Calculated properties

Formula  Symmetry  Case  Theory  Remark  Result
gas-phase oxidative addition of H2O at Rh(hfac)(CO) to form RhH(hfac)(OH)(CO)  -  hfac: hexafluoroacetylacetonate  ωB97M-V//ωB97X-D3(BJ)  this method missed its lab check on transition metals' reaction enthalpies; a species has a lower, rearranged form  reaction enthalpy at 298 K -21.4 kJ/mol; Gibbs energy of reaction at 100 °C and 1 bar 36.0 kJ/mol; Gibbs energy of reaction at 200 °C and 1 bar 51.5 kJ/mol; Gibbs energy of reaction at 300 °C and 1 bar 66.8 kJ/mol; Gibbs energy of reaction at 400 °C and 1 bar 81.9 kJ/mol
HCHO* → HCO* + H* on Rh(111) with 2.5 Me-amd per nm²  -  1.57 nm² cell, Me-amd: N,N'-dimethylacetamidinate  optB88-vdW//rev-vdW-DF2  not checked against measurements  reaction energy (each species adsorbed separately) -0.46 eV
Se-substituted polar orthorhombic Hf0.5Zr0.5O2 (Pca2_1) with Se on 6.25% of the anion sites  -  cell and ions relaxed to zero stress, single Hf16Zr16O60Se4 SQS cell  r2SCAN+rVV10  -  mean Bader charge of Hf 2.68 e; mean Bader charge of Zr 2.64 e; mean Bader charge of O -1.35 e; mean Bader charge of Se -1.04 e
amorphous InGaZnO_x (In/Ga/Zn molar ratio 1/2/1)  -  O atom (bonded to 3 Ga and 1 Zn at 1.94 to 2.06 Å), quenched sample no. 8, free of defects  r²SCAN  such values missed their lab check; a learned potential made the glass  quadrupole coupling C_Q of ¹⁷O 2.93 MHz; field-gradient asymmetry η 0.35
reaction TiCpCl3* → TiCpCl2* + Cl* on Al-terminated γ-TiAl(110) precovered with 3.7 CH3CH(CH2)CH3 per nm²  -  surface cell area 1.37 nm²  r2SCAN+rVV10//rev-vdW-DF2  the same calculation in rev-vdW-DF2 missed its lab check on clean surfaces' barriers; the barrier may be too high, as the path starts above the reactants' lowest state; the surface itself rearranges; the energy of spin polarization is rev-vdW-DF2's; the layer rearranges into a higher form than its reference, and a lower one may exist; may include a further rebuilding of the surface; the slab's lower magnetic state isn't used; it binds differently on the clean surface; the clean surface's value is doubtful  energy of the transition state less that on the clean surface, both relative to the gas 0.89 eV
initially clean Mo(110) surface with N at a coverage of 3.6 × 10¹⁴ cm⁻²  -  recoil ejection of N from the surface, T = 0 K, cell area A = 0.84 nm², outward recoil ⊥ surface, outermost N bound to 3 substrate Mo atoms  r2SCAN+rVV10 on r2SCAN geometries  the same calculation in r2SCAN missed its lab check on differences between elements' cohesive energies  frozen-atom removal energy (to take neutral N far away with every atom frozen) 7.03 eV
ZrSi2  Cmcm, No. 63  unsupported (010) film with a thickness of 3.96 nm, made, [001] transport at 300 K, 26 atomic layers, two Si-terminated surfaces with an as-cut outer Si–Zr interlayer distance of 2.14 Å  PBEsol on rescaled r2SCAN geometries  not checked against measurements  ballistic conductance per width (Fermi level shifted by -0.2 eV) 19.4 G₀/nm; ballistic conductance per width (Fermi level shifted by -0.1 eV) 20.0 G₀/nm; ballistic conductance per width (Fermi level shifted by +0.1 eV) 19.7 G₀/nm; ballistic conductance per width (Fermi level shifted by +0.2 eV) 19.5 G₀/nm
SiH3CH3* → SiH2CH3* + H* over Si-terminated NbSi2(10-12) in the presence of 7.8 CH3O per nm²  -  surface cell area 1.53 nm²  harmonic transition-state theory on RPBE//rev-vdW-DF2  the surface itself rearranges; an adsorbed state may be short-lived; the layer rearranges into a higher form than its reference, and a lower one may exist; the barrier may be far too high, as the top wasn't joined to the reactant; no saddle, as the path falls straight to the products  log10 of the backward rate constant in s⁻¹ (300 °C, per site at unit coverages) 7.5
ordered Hf0.5Zr0.5O2  Pc, No. 7  Y–H complex (Y_Hf–H_i), ordered alloy, ground-state structure in each charge state  HSE  not checked against measurements  transition level above valence band (0/-2) 4.03 eV; pressure coefficient of the transition level's height above the valence band (0/-2) 4 meV/GPa; pressure coefficient of the transition level's depth below the conduction band (0/-2) 6 meV/GPa
EtSH adsorbed on fluorinated wurtzite ZnO(0001), with 5.6 bridging F per nm²  -  molecular adsorption, coverage 0.92 nm⁻²  r2SCAN+rVV10  the slab has an unscreened polarization field; a bond of the surface opens  deformation energy of the surface 0.46 eV; deformation energy of the adsorbate 0.03 eV; interaction energy of the deformed adsorbate and surface -1.68 eV; nonlocal dispersion term of the adsorption energy -0.33 eV
initially clean Al(110) surface with O at a coverage of 4.4 × 10¹⁴ cm⁻²  -  recoil ejection of O from the surface, T = 0 K, cell area A = 0.90 nm², outward recoil ⊥ surface, outermost O bound to 2 substrate Al atoms  r2SCAN molecular dynamics  this method missed its lab check on differences between elements' cohesive energies; from the kinematics of one elastic head-on hit from behind, so not a sputtering threshold  minimum He ion energy to give the threshold recoil 16.3 eV; minimum Ne ion energy to give the threshold recoil 10.6 eV; minimum Ar ion energy to give the threshold recoil 12.8 eV; minimum Kr ion energy to give the threshold recoil 19.4 eV; minimum Xe ion energy to give the threshold recoil 27.0 eV; minimum electron energy to give the threshold recoil 71.2 keV
a single Au adatom on monolayer 1T-SnS2  -  unreacted with the surface  rev-vdW-DF2  the same calculation in r2SCAN+rVV10 missed its lab check; rests on an intact structure that is metastable against reacting with the surface  binding energy against the free atom (positive if bound) 1.59 eV
reaction intermediate for cleavage of the Si–O bond in Si(OH)2F-OSiH3 (SiO2 cluster model) by H3PO4 in aqueous solution  -  4 further explicit waters, etchant at 1 mol/L, associative path; at this point: adduct  ωB97M-V/SMD//B3LYP-D4  -  Si-O Wiberg bond order (bond to the leaving group) 0.69; intrinsic atomic orbital charge on the central Si 1.92 e; intrinsic atomic orbital charge on the leaving O -1.02 e
amorphous InGaZnO_x (In/Ga/Zn molar ratio 1/4/1)  -  Zn atom (neighbours O at 1.92, 1.95 and 2.03 Å; nearest metal Ga at 2.56 Å; 2.07 Å from the defect) at an O vacancy with one H 3.7 Å away (charge 0; as H on metal; the missing O was bonded to 3 Ga; the metals nearest to the vacant site are Ga at 1.5 Å, Zn at 2.1 Å, Ga at 2.6 Å, Ga at 3.1 Å and In at 4.0 Å)  HSE06 on r2SCAN geometries  a learned potential made the glass; this form is never the stable one in HSE06  net s spin on the atom (in its PAW sphere) 0.060 electrons; net p spin on the atom (in its PAW sphere) 0.068 electrons; net d spin on the atom (in its PAW sphere) 0.017 electrons
gaseous S(OH)(OtBu)  -  name: (tert-butoxo)(hydroxo)sulfur  ωB97M-V//ωB97X-D3(BJ)  -  S 3p share of the orbital emptied by vertical ionization 76 %; O 2p share of the orbital emptied by vertical ionization 15 %; C 2p share of the orbital emptied by vertical ionization 4 %; root-mean-square radius of the orbital emptied by vertical ionization 1.5 Å
gaseous ReCl5  -  name: rhenium pentachloride  binary-encounter-Bethe (BEB) theory on G0W0 levels//ωB97X-D3(BJ)  not checked against measurements  total electron-impact ionization cross section at 10 eV 0.0319 Å²; total electron-impact ionization cross section at 12 eV 0.583 Å²; total electron-impact ionization cross section at 15 eV 3.19 Å²; total electron-impact ionization cross section at 20 eV 8.79 Å²; total electron-impact ionization cross section at 30 eV 15.9 Å²; total electron-impact ionization cross section at 50 eV 21.4 Å²